WReS2Se2 in Pm, no. 6 by r²SCAN+D3(BJ) → electronic density of states near the Fermi level (within about 0.4 eV) 0.156 states/eV per atom